First-principles data

| Crystal | Symmetry | System | Theory | Remark | Result |
|---|---|---|---|---|---|
| Nb$_4$TaN$_5$ | P$\bar{6}$m2, #187 | ε = +2% along [0001], all other strain components zero | GGA-PBEsol | - | calculated bandgap energy 0.0 eV |
| WSSe | - | sheet | HSE | - | calculated smallest valence-to-conduction band gap at the same k-point 2.457 eV |
| SnGeBi$_4$Te$_8$ | - | nanosheet | revTPSS | - | E$_{vac}$ − E$_{VBM}$ 5.0 eV |
| LaYAl$_2$O$_6$ | I$\bar{4}$2m, #121 | uniaxial strain ∥ [100]: -0.8% | GGA-PBEsol | - | mean atomic volume 10 Å^3/atom |
| L12 Au$_3$Ni | - | - | EAM (force field) | - | longitudinal sound speed in the polycrystalline material 3.534 km/s; transverse elastic wave velocity in the polycrystal 1.497 km/s; elastic Debye temperature θ$_D$ 201.7 K |
| LaBiAl$_2$O$_6$ | I$\bar{4}$2m, #121 | - | GGA-PBEsol | - | mean atomic volume 11 Å^3/atom |
| Ti$_3$AuC | Pm$\bar{3}$m, #221 | - | optB88-vdW | - | E$_{form}$ -0.7 eV/atom |
| Na$_2$Zn$_3$Te$_4$ | P$\bar{4}$3m, #215 | (111) in-plane biaxial strain of +1%, no out-of-plane cell relaxation | LDA | - | mean distance to the closest neighbouring atom 2.744 Å; minimum first-shell distance around Na 2.732 Å; d$_{max}$ from Na to its first coordination shell 2.808 Å |
| chalcopyrite CdSiAs$_2$ | - | (001) in-plane biaxial strain of +4.5%, no out-of-plane cell relaxation | GGA-PBE | - | strain energy per atom 36.80 meV per atom; half-trace of the in-plane stress tensor (compression negative) 4.850 GPa |
| Ba$_2$AlTaSe$_6$ | P4/mmm, #123 | - | PW91 | doubtful: it includes the strain energy of another functional's geometry | E$_{form}$ -1.2 eV/atom |
| PbFe$_2$SnO$_6$ | R3, #146 | under +6.75% shear between [1$\bar{1}$00] and [11$\bar{2}$0] | PET-OMat-S (machine-learned potential) | - | strain energy per atom 11.05 meV per atom; tangential stress 4.161 GPa |
| ZnGeO$_3$ | R3m, #160 | - | r2SCAN+D3(BJ) | - | mean atomic volume 11 Å^3/atom |